Compound, Case, Method, Remark, "Energy relative to the stoichiometric interface (N2 reference at 0 K, uncorrected) [eV per N added]"
Mo(110)/w-Al0.67Sc0.33N(0001)/Mo(110) capacitor in short circuit, "8 cation planes thick, ordered alloy with zigzag chains of the rarer cation, bcc Mo strained to fit the film, abrupt single-domain model, with 1 N added for each outermost cation at its top interface, polarized away from the top interface", LDA on r2SCAN+rVV10 geometries, not checked against measurements; an electrode reconstructed; includes any change in the interface's reconstruction, -1.10
Al(111)/w-Al0.67Sc0.33N(0001)/Al(111) capacitor in short circuit, "8 cation planes thick, ordered alloy with zigzag chains of the rarer cation, fcc Al strained to fit the film, abrupt single-domain model, with 1/3 N added for each outermost cation at its top interface, polarized toward the top interface", r2SCAN+rVV10, not checked against measurements; an electrode reconstructed; an electrode reconstructed in the reference capacitor; includes any change in the interface's reconstruction, -2.72